Task: estimate the HSE06 hybrid DFT result for interstitial H near the interface of nitrided SiO2 on 4H-SiC(11-20) (5.5 Å inside a-SiO2 from interface 1, coordinated by 1 O (q = +1) or 1 Si (q = -1)) (remark: one site in one model; its depth differs with its charge; this method missed its lab check).
Answer: +1/-1 CTL referenced to the 4H-SiC VBM 1.94 eV, depth of the +1/-1 charge transition level below the conduction band edge of 4H-SiC 1.19 eV, defect level (+1/-1) above E_V of a-SiO2 4.50 eV and CTL (+1/-1) depth below the a-SiO2 CBM 2.97 eV

Q: What does r2SCAN meta-GGA give for a near-interface O vacancy in Al2O3/4H-SiC(0001) (interface 1 between 4H-SiC (Si face, (0001)) and amorphous Al2O3, 2.9 Å into the Al2O3, 3 Al nearest neighbours) (remark: one site in one model; a metastable level in HSE06; the same calculation in HSE06 missed its lab check)?
A: The +1/0 CTL referenced to the 4H-SiC VBM is 0.55 eV.